| formula | space group | theory | V/N [Å3/atom] |
|---|---|---|---|
| tetragonal PdMoV | No. 129 | HSE | 14.5 |